Calculated properties

Q: What does r2SCAN+rVV10//rev-vdW-DF2 give for the reaction Ir(MeCp)(cod)* → Ir(cod)* + (MeCp)* on Ir(211) (cod: 1,5-cyclooctadiene) (remark: the same calculation in rev-vdW-DF2 missed its lab check; an adsorbate's ring lies on the surface, and has nearly left its metal)?
A: The E_TS − E_IS, with the adsorbed reactant as initial state is 0.26 eV.

Q: What does r2SCAN with HSE06 band edges give for interstitial Ta in monoclinic ZrO2 (P21/c) (in the growth that favours it most, with chemical potentials relative to the elements of 0 eV for Ta) (remark: a lower state may be missing; not checked against measurements)?
A: The defect formation energy at the valence band maximum (q = 0) is 5.24 eV and the defect formation energy at the valence band maximum (q = -1) is 9.86 eV.